First-principles data

AlN(0001) with 3/4 ML NH2 and 1/4 ML NH3 on the Al top layer, recoil ejection of H from the surface, outermost H coordinated to 1 N of the surface, one run after a 5.737 eV kick straight out along the normal, lateral cell area 1.00 nm², 0 K by r²SCAN molecular dynamics → out-of-plane kinetic energy of the hydrogen atom at 1.71 fs 4.07 eV, out-of-plane kinetic energy of the hydrogen atom at 3.93 fs 1.68 eV, out-of-plane kinetic energy of the hydrogen atom at 7.95 fs 0.47 eV, out-of-plane kinetic energy of the hydrogen atom at 14.23 fs 0.28 eV, out-of-plane kinetic energy of the hydrogen atom at 21.11 fs 0.24 eV, out-of-plane kinetic energy of the hydrogen atom at 28.25 fs 0.22 eV